First-principles data

## cubic perovskite CsCaCl3 (Pm-3m)
r2SCAN results
electronic band gap at the r2SCAN level without SOC: 6.14 eV

## Ba2CaBi2 (P-3m1)
r2SCAN results
electronic band gap at the r2SCAN level without SOC: 0.46 eV

## K2PbHgF8 (P2/m)
r2SCAN results
electronic band gap at the r2SCAN level without SOC: 3.27 eV

## BaCaPb (Pnma)
r2SCAN results
electronic band gap at the r2SCAN level without SOC: 0.51 eV

## Rb3BAs2 (C2/c)
r2SCAN results
electronic band gap at the r2SCAN level without SOC: 1.90 eV

## CsTl5O8 (C2/m)
r2SCAN results
electronic band gap at the r2SCAN level without SOC: 0.58 eV

## Ca2SiS4 (calcium thiosilicate) (P21/m)
r2SCAN results
electronic band gap at the r2SCAN level without SOC: 2.89 eV

## KHC4O4Cl2 (P1)
r2SCAN results
electronic band gap at the r2SCAN level without SOC: 3.48 eV

## La2GeWO8 (I-4)
r2SCAN results
electronic band gap at the r2SCAN level without SOC: 3.54 eV

## alpha-sodium aluminum hexafluoride
r2SCAN results
electronic band gap at the r2SCAN level without SOC: 7.98 eV

## C10H12O4 (P21)
r2SCAN results
electronic band gap at the r2SCAN level without SOC: 5.60 eV

## C28H26N4S4 (P-1)
r2SCAN results
electronic band gap at the r2SCAN level without SOC: 0.90 eV

## CsKAsP2 (Fmmm)
r2SCAN results
electronic band gap at the r2SCAN level without SOC: 0.93 eV

## Na2NiO2 (Cmc21)
r2SCAN results
electronic band gap at the r2SCAN level without SOC: 1.45 eV

## CdZnO2 (Cmc21)
r2SCAN results
electronic band gap at the r2SCAN level without SOC: 0.35 eV

## C5H5Cs (Pnma)
r2SCAN results
electronic band gap at the r2SCAN level without SOC: 4.36 eV